First-principles data

* HfTiSi in P31m, Sc substituting for Ti, 1 in 9: r²SCAN+SOC mean density of states in a window of roughly ±0.4 eV centred on E_F 0.643 states/eV per atom
* Nb₇Rh in R3̄m, Vac_{Nb}⁰ (site 2 of 3), 32-atom supercell: r2SCAN mean outward displacement of first-shell atoms from the defect site -0.078 angstrom, largest displacement of a host atom 0.146 angstrom
* NaCl-type SrO, Rb_{Sr}, sublattice concentration 1/16: SOGGA11 energy of substitution 4.8 eV
* La2Y2Ge2O in I4/mmm, (100) surface, 9.1 Å film: HISS (remark: doubtful: it includes the strain energy of another functional's geometry) surface energy σ 1.0 J m-2